Simulation summary

At the DFT-HSE06 level, an In-vacancy complex in diamond cubic Si (space group Fd-3m, #227) (charge 0, spin 1/2, about C2h symmetry, nucleus: Si with 4 Si at 2.35 to 2.36 Å, 3.91 Å from the atom with the most spin, mean of 4 alike) (remark: sensitive to the k-mesh) shows a net spin within the atom's Voronoi cell of 0.019 electrons, an atomic s spin population ρ_s (PAW sphere) of 0.001 electrons, a l = 1 component of the spin population in the atom's PAW sphere of 0.008 electrons and a d-projected spin magnetization within the atom's PAW sphere of 0.001 electrons.